Computed values

InPPt5 (001) (space group No. 123) (top layer half a plane of P, then 2 Pt) was studied in DFT (r2SCAN), where its direction-averaged surface stress (tensile positive) equals 1.4 N/m.
A (40-1) slab of iron thiochromite (FeCr2S4) (space group No. 12) (top layer half a plane of Fe, then S) was studied in DFT (r2SCAN), where its direction-averaged surface stress (tensile positive) equals 0.6 N/m.